Calculated properties

GaCdRh₂ in No. 123; r²SCAN; states at the Fermi level 0.32 per eV per atom
Au₁₀LaCa in No. 47; r²SCAN; states at the Fermi level per eV per atom of its element (Ca 3d) 0.40; states at the Fermi level per eV per atom of its element (La 5d) 1.02; states at the Fermi level per eV per atom of its element (La 4f) 0.12; states at the Fermi level per eV per atom of its element (Au 5d) 0.11
Au₉Pd₃Ca₂ in No. 21; r²SCAN; energy of formation -0.45 eV/atom
NH4BeCl3 in P1; r²SCAN+rVV10 shifted to the HSE06 gap; onset of direct absorption at 1 per μm 6.87 eV; calculated onset above band gap 0.20 eV; onset of direct absorption at 10 per μm 7.80 eV; direct absorption at 589 nm 0.00 per μm; efficiency of an ideal solar cell 0.5 μm thick by direct absorption 0.0 %
NiMgTl₂F₆ in No. 225; r²SCAN+U; energy of formation -2.63 eV/atom
Au₂Ca₆P in No. 14; r²SCAN; mean Bader basin volume (Ca) 20.2 Å³; mean Bader basin volume (Au) 60.8 Å³; mean Bader basin volume (P) 39.2 Å³
ZnMgCsCl₅ in No. 15; r²SCAN+rVV10; distance to the next valence band 0.00 eV
ZnY₆Te₅ in No. 12; r²SCAN+rVV10; electrons per atom (filled shells, Y 4d) 2.2; band centre from the Fermi level (filled shells, Y 4d) -2.79 eV; electrons per atom (filled shells, Zn 3d) 9.9; band centre from the Fermi level (filled shells, Zn 3d) -7.08 eV; electrons per atom (filled shells, Te 5s) 1.6; band centre from the Fermi level (filled shells, Te 5s) -12.65 eV
Zn₂HfGe in No. 123; r²SCAN; plasma frequency 6.58 eV; rms Fermi velocity 8.94 ×10⁵ m/s; resistivity times mean free path 11.0 ×10⁻¹⁶ Ω m²; lowest plasma frequency 6.17 eV; highest plasma frequency 6.77 eV; resistivity times mean free path along best axis 10.4 ×10⁻¹⁶ Ω m²
BaSeCl in No. 71; r²SCAN+rVV10; electron mass (along b) 0.13 m_e; electron mass (along a) 6.0 m_e
olivine-type Mg₂GeSe₄; HSE; calculated band gap 2.43 eV; vs experimental value: band gap = 2.02 eV (orthorhombic, single crystal)
CsYTe4 in P4/nbm; r²SCAN+rVV10; energy above hull 0.0 meV/atom; cohesive energy 3.66 eV/atom; density 5.50 g/cm³; formation energy with spin-orbit coupling -1.126 eV/atom
PdRh₆Mo₅ in No. 71; r²SCAN; plasma frequency 3.78 eV; rms Fermi velocity 3.58 ×10⁵ m/s; resistivity times mean free path 13.9 ×10⁻¹⁶ Ω m²; lowest plasma frequency 2.90 eV; highest plasma frequency 4.41 eV; resistivity times mean free path along best axis 10.4 ×10⁻¹⁶ Ω m²
ordered AgTe₀.₅S₀.₅ in No. 1; r²SCAN+rVV10; energy above hull 68 meV/atom; cohesive energy 3.00 eV/atom; density 6.60 g/cm³; formation energy with spin-orbit coupling -0.012 eV/atom
AuCs₆H₅ in No. 12; r²SCAN+rVV10; electron mass (at 9° from the normal to the ab plane) 0.48 m_e; electron mass (along b) 0.49 m_e; electron mass (at 9° from a) 0.51 m_e
Ag5ZnSn in P4/mmm; r²SCAN; nearest neighbours (Ag–Zn) 2.62 Å; nearest neighbours (Ag–Ag) 2.95 Å; nearest neighbours (Ag–Sn) 2.95 Å
CrVMoO6 in P42nm; r²SCAN+U; nearest neighbours (V–O) 1.89 Å; nearest neighbours (Mo–O) 1.92 Å; nearest neighbours (Cr–O) 1.95 Å
Sn₄CuFe in No. 140; r²SCAN; field gradient Vzz (Sn) 7.65 ×10²¹ V/m²; field gradient's asymmetry (Sn) 0.94
ZrMnLa₂S₆ in No. 14; r²SCAN; energy above hull 15 meV/atom; cohesive energy 5.50 eV/atom; density 4.51 g/cm³
Pu₂PaNa₃Te₆ in No. 12; r²SCAN+rVV10; sizes of spin moments (with spin-orbit coupling, Pa) 1.09 μB; sizes of spin moments (with spin-orbit coupling, Pu) 5.02 μB; net spin moment (with spin-orbit coupling) 11.62 μB per formula unit
WPt3Cu2 in P4/mmm; r²SCAN; states at Fermi level with spin-orbit coupling 0.61 per eV per atom; cohesive energy with spin-orbit coupling 5.35 eV/atom
AgAsSe in No. 62; r²SCAN+rVV10; permittivity at 633 nm (ε1) 11; permittivity at 633 nm (ε2) 6.2
PtPd₈ in No. 139; r²SCAN; net moment 0.38 μB/atom
Ir₈MgSr₃ in No. 160; HSE; calculated band gap 0.00 eV